hydroxylated α-cristobalite SiO2(101) (single silanols, 4.9 OH/nm²), band of the bend of CH bonded to two C and Ru (mixed with the skeletal bend at CH bonded to two C and Ru; the 5th highest in wavenumber of 5 such; 6 modes per cell) at the reacting site after the step O-H* + Ru(EtCp)(dmpd) → O-Ru(EtCp)* + Hdmpd (dmpd = 2,4-dimethylpentadienyl), 1.6 nm² cell | r2SCAN+rVV10 (remark: such values missed their lab check in r2SCAN+rVV10; the product may have lower forms) | harmonic wavenumber of the band's lowest mode 823 cm-1 | harmonic wavenumber of the band's highest mode 909 cm-1
otherwise H-covered Si(110), band of the bend of SiH bonded to three Si (6 modes per cell) at the reacting site before the step SiHCl3(g) → SiCl3* + H* (at two bonded surface atoms (bare Si and bare Si)), 1.3 nm² cell | r2SCAN+rVV10 | harmonic wavenumber of the band's lowest mode 615 cm-1 | harmonic wavenumber of the band's highest mode 642 cm-1
β-Si3N4(0001) with 6.0 NH2 and 6.0 NH per nm², band of the Si-N stretch of NH2 bonded to Si (mixed with the motion of the slab's own bonds; 2 modes per cell) at the reacting site before the step N-H* + SiMe2(NMe2)2 → N-SiMe2(NMe2)* + HNMe2, 1.5 nm² cell | r2SCAN+rVV10 (remark: such values missed their lab check in r2SCAN+rVV10) | harmonic wavenumber of the band's lowest mode 834 cm-1 | harmonic wavenumber of the band's highest mode 842 cm-1 | harmonic wavenumber (as seen by a field normal to the surface) 842 cm-1 | harmonic wavenumber (as seen by a field parallel to the surface) 835 cm-1